DFT results

- tetragonal CaMgGa2Al (space group I-4m2), (100) facet, film thickness 4.2 Å: DFT (PBEsol) work function 3.46 eV
- α-As2Te3 (space group C2/m), Co substituting for Te (site 3 of 3), 1 in 18: r²SCAN+rVV10 mean dopant-site bond length (CN = 3) 2.366 Å, volumetric strain based on volume per atom -6.785 %